1. Ti2ZnN(0 0 1) slab [Cmcm], 4.1-Å-thick slab: DFT (LDA) work function 3.31 eV
2. MoPt2(1 0 0) slab [Immm], 8.2-Å-thick slab: vdW-DF3-opt1 work function 5.16 eV
3. SrYAu2Zn2(11-20) slab [P-3m1], 9.1-Å-thick slab: HSEsol work function 3.35 eV
4. HfTe(11-20) slab [P-6m2], 5.5-Å-thick slab: hybrid DFT (HSE06) work function 3.67 eV
5. NbAlC(1 1 0) slab [P4/nmm], 6.6-Å-thick slab: hybrid DFT (HSE06) work function 3.86 eV
6. MgSc2Hf(10-10) slab [R-3m], 5.5-Å-thick slab: DFT (LDA) work function 2.98 eV
7. Mg2IrZn2(1 1 0) slab [C2/c], 8.5-Å-thick slab: r²SCAN-L work function 3.67 eV
8. HfGeTe, (100) thin film, about 10 Å thick, with silicon in place of the outermost germanium: hybrid DFT (HSE06) work function 4.52 eV
9. BaCaGe(1 0 0) slab [Pnma], 12.7-Å-thick slab: SOGGA work function 3.48 eV
10. Nb2Co2In(1 0 0) slab [P4/mbm], 3.5-Å-thick slab: DFT (PBEsol) work function 4.08 eV
11. Ag2In3 [C2/m], (110) surface, 9.0 Å film: DFT (r2SCAN) work function 3.98 eV
12. PtAu3, (11-20) thin film, approximately 7 Å thick, {110} in cubic notation, with lithium replacing the outermost gold: hybrid DFT (HSE06) work function 3.27 eV
13. LaAuAgGe2(1 0 0) slab [I-4m2], 8.7-Å-thick slab: DFT (PBEsol) work function 3.83 eV
14. PtPdSi(0 1 0) slab [Amm2], 14.9-Å-thick slab: DFT (r2SCAN) (remark: doubtful: the cells may differ in a second way, such as a distortion that only some of them made, so their differences needn't come from the stated change) work function 4.70 eV
15. CaNi2In2(1 0 0) slab [I4/mmm], 6.5-Å-thick slab: DFT (PBEsol) work function 4.11 eV
16. Zr4NbPd3, (110) thin film, thickness ≈ 7 Å: DFT (PBEsol) work function 4.07 eV